Simulation summary

When Au2S (Pn-3m, cubic) (+1.6% uniaxial strain along [111], other dimensions held) is calculated with DD-r²SCANH, the calculated bandgap energy is 3.23 eV. When B2 IrAl (-2.25% uniaxial strain along [001]) is calculated with r²SCAN, the calculated bandgap energy is 0.00 eV. We ran GGA-PBEsol on MnPtCoNi5 (P4/mmm) and found that its transverse wave speed cT in a polycrystalline solid is 3.068 km s⁻¹ and its Debye temperature from elastic wave velocities is 454.4 K. We ran BEEF-vdW on RbKHgSe (I-4m2, tetragonal) and found that its volume is 36.6 Å³/atom.